## RhAgIr$_{2}$Ba$_{2}$B$_{4}$ (space group C222, orthorhombic)
PET-OMat-S (machine-learned potential) results
remark: without LO-TO splitting
highest zone-center phonon: 646 cm-1

## TiCrRu₅Ir (space group Amm2, orthorhombic), external pressure of 16 GPa
r²SCAN results
remark: without LO-TO splitting
highest zone-center phonon: 272 cm-1

## Zr-Ni-Zn-Al compound Zr$_{2}$Ni$_{4}$ZnAl (space group P-3m1, trigonal)
PET-OMat-S (machine-learned potential) results
remark: without LO-TO splitting
highest zone-center phonon: 345 cm-1

## Zr$_{3}$S$_{2}$Se$_{4}$ (space group P-3m1, trigonal)
r2SCAN+D3(BJ) results
remark: without LO-TO splitting
highest zone-center phonon: 327 cm-1

## Nb-W-Au compound NbWAu$_{8}$ (space group Cmmm, orthorhombic)
GGA-PBEsol results
remark: without LO-TO splitting
highest zone-center phonon: 213 cm-1

## Nb-V-W compound NbVW$_{2}$ (space group Cmmm, orthorhombic)
MACE-MPA-0 (machine-learned potential) results
remark: without LO-TO splitting
highest zone-center phonon: 237 cm-1

## Ca-Mg-Pt-Al compound CaMgPt$_{2}$Al (space group I-4m2, tetragonal)
optPBE-vdW results
remark: without LO-TO splitting
highest zone-center phonon: 328 cm-1

## Cr$_{2}$CP$_{2}$ (space group C2/m, monoclinic), at the lattice parameters of V$_{2}$CP$_{2}$
r2SCAN+D3(BJ) results
remark: without LO-TO splitting
highest zone-center phonon: 644 cm-1

## BeCd2ZnTe4 (space group R3m), +2% biaxial strain in the (0001) plane
HSE results
remark: without LO-TO splitting
highest zone-center phonon: 471 cm-1

## titanium nitride Ti$_{4}$N$_{3}$ (space group Cmmm, orthorhombic)
PET-OMAD-S (machine-learned potential) results
remark: without LO-TO splitting
highest zone-center phonon: 647 cm-1

## gamma''-Ni$_{3}$Nb, +0.5% [110] uniaxial strain
r²SCAN results
remark: without LO-TO splitting
highest zone-center phonon: 245 cm-1

## Nb-Ti-Au compound Nb$_{2}$TiAu$_{2}$ (space group I4/mmm, tetragonal)
HSE results
remark: without LO-TO splitting
highest zone-center phonon: 276 cm-1

## Pt$_{2}$Se$_{3}$Te (space group P3m1, trigonal)
rVV10 results
remark: without LO-TO splitting
highest zone-center phonon: 200 cm-1

## LiThNSe (space group R-3m), +2.25% shear strain between [11-20] and [1-100]
r²SCAN results
remark: without LO-TO splitting
highest zone-center phonon: 567 cm-1

## Cu-Sn compound Cu$_{3}$Sn (space group I4/mmm, tetragonal)
r²SCAN results
remark: without LO-TO splitting
highest zone-center phonon: 204 cm-1

## titanium vanadium silicide TiVSi (space group P4/nmm, tetragonal), +1% [100] uniaxial strain
r²SCAN results
remark: without LO-TO splitting
highest zone-center phonon: 413 cm-1

## CoAsO$_{4}$ (space group C2/m, monoclinic)
r2SCAN+D3(BJ) results
remark: without LO-TO splitting
highest zone-center phonon: 689 cm-1

## Mg-Sc-Au-Cu compound MgScAuCu (space group F-43m, cubic)
MACE-MPA-0 (machine-learned potential) results
remark: without LO-TO splitting
highest zone-center phonon: 221 cm-1

## calcium cobalt manganese germanide CaCoMnGe$_{2}$ (space group I-4m2, tetragonal), (001) plane strained biaxially by +1%
PET-OMat-S (machine-learned potential) results
remark: without LO-TO splitting
highest zone-center phonon: 276 cm-1

## calcium lanthanum silver selenide CaLaAgSe$_{3}$ (space group P2$_{1}$/m, monoclinic)
r²SCAN results
remark: without LO-TO splitting
highest zone-center phonon: 214 cm-1

## cadmium zinc telluride CdZn$_{3}$Te$_{4}$ (space group P-4m2, tetragonal), (001) plane strained biaxially by -1.6%
r²SCAN results
remark: without LO-TO splitting
highest zone-center phonon: 197 cm-1

## CaLa2Ga3 (space group P4/mmm), -2.4% uniaxial strain along [001]
HSE results
remark: without LO-TO splitting
highest zone-center phonon: 185 cm-1

## Be-Zr-Ti compound Be$_{4}$ZrTi (space group Immm, orthorhombic), +1% biaxial (001) strain at constant perpendicular cell length
GGA-PBEsol results
remark: without LO-TO splitting
highest zone-center phonon: 629 cm-1

## sodium silver bromide NaAgBr$_{2}$ (space group R-3m, rhombohedral)
GGA-PBEsol results
remark: without LO-TO splitting
highest zone-center phonon: 157 cm-1

## Cd$_{3}$HgS$_{3}$Se (space group R3m, rhombohedral)
BEEF-vdW results
remark: without LO-TO splitting
highest zone-center phonon: 272 cm-1

## tungsten phosphide W$_{2}$P (space group I4/mcm, tetragonal)
PET-OMat-S (machine-learned potential) results
remark: without LO-TO splitting
highest zone-center phonon: 386 cm-1

## Ga$_{2}$In$_{2}$BAs$_{5}$ (space group I-4m2, tetragonal)
r²SCAN results
remark: without LO-TO splitting
highest zone-center phonon: 550 cm-1

## Ge$_{7}$STe$_{6}$ (space group R-3m, rhombohedral)
r²SCAN results
remark: without LO-TO splitting
highest zone-center phonon: 201 cm-1

## Ti-Nb-Mo compound TiNb$_{2}$Mo$_{3}$ (space group Cmm2, orthorhombic)
HSE results
remark: without LO-TO splitting
highest zone-center phonon: 256 cm-1

## Ba-Ca-Zn compound BaCa$_{3}$Zn$_{2}$ (space group P4mm, tetragonal), at the lattice parameters of BaSr$_{3}$Zn$_{2}$
PET-OMat-S (machine-learned potential) results
remark: without LO-TO splitting
highest zone-center phonon: 132 cm-1

## Al$_{2}$PAs (space group R-3m, rhombohedral)
HSE results
remark: without LO-TO splitting
highest zone-center phonon: 369 cm-1

## TaWTi2C4 (space group P3m1)
PET-OMat-S (machine-learned potential) results
remark: without LO-TO splitting
highest zone-center phonon: 713 cm-1